First-principles data

Calculations on Fm-3m HfO2(110) on Ia-3 In2O3(110) with r2SCAN+rVV10 with HSE06 band edges yield a valence offset (film less substrate) of 0.512 eV and a conduction offset (film less substrate) of 3.34 eV.

Calculations on hexagonal Ti2InN (0001)/orthorhombic perovskite KNbO3 (010) with r2SCAN+rVV10 (remark: this method failed a lab check: work of separation) yield a work of separation of 2.58 J/m².

Calculations on orthorhombic Sr3As4 (010)/cubic GaP (100) with r2SCAN+rVV10 yield a work of separation of 0.883 J/m², a shortest distance across of 2.44 Å and an interface dipole of -1.41 eV.

Calculations on the ZnO/Mg0.0625Cd0.1875Zn0.75O heterojunction, (0001) orientation, at the in-plane lattice constant of ZnO with HSE06 + spin-orbit coupling yield an electron barrier from the first layer into the second of -0.340 eV, a calculated first layer's gap of 2.47 eV and a calculated second layer's gap of 2.15 eV.

Calculations on a hexagonal MnAs (10-10) contact on cubic BP (110) with r2SCAN+rVV10 with HSE06 band edges (remark: this method failed a lab check: a barrier's change between two metals on one substrate) yield an electron barrier of 1.23 eV and a hole barrier of 0.716 eV.

Calculations on trigonal ZrS2 (0001)/anti-K2NiF4-type Ca4Bi2O (001) with r2SCAN+rVV10 yield a work of separation of 0.581 J/m², a shortest distance across of 2.90 Å and an interface dipole of 1.15 eV.

With r2SCAN+rVV10, we obtain for tetragonal GeO2 (100)/rhombohedral Sb2Te2Se (0001) a work of separation of 0.252 J/m², a shortest distance across of 3.15 Å and an interface dipole of 0.719 eV.

Calculations on orthorhombic Si2CN4 (100) deposited on cubic SrF2 (110) with r2SCAN+rVV10 with HSE06 band edges yield a valence offset (film less substrate) of 3.17 eV and a conduction offset (film less substrate) of -0.137 eV.

With r2SCAN+rVV10, we obtain for hexagonal BN (0001)/monoclinic MgGeO3 (110) a work of separation of 0.320 J/m², a shortest distance across of 2.58 Å and an interface dipole of -0.0892 eV.

With r2SCAN+rVV10, we obtain for cubic Mg2Sn (111)/hexagonal MoSe2 (0001) a work of separation of 0.419 J/m², a shortest distance across of 2.79 Å and an interface dipole of -0.719 eV.

With r2SCAN+rVV10, we obtain for fcc Ni (100)/cubic LaZn (100) a work of separation of 3.69 J/m², a shortest distance across of 2.29 Å and a contact potential of 0.972 eV.

With HSE06 + spin-orbit coupling, we obtain for ZnTe/Cd0.75Mg0.25Se on ZnTe(001) an electron barrier from the first layer into the second of -1.13 eV, a hole barrier from the first layer into the second of 0.983 eV, a calculated first layer's gap of 1.99 eV and a calculated second layer's gap of 1.84 eV.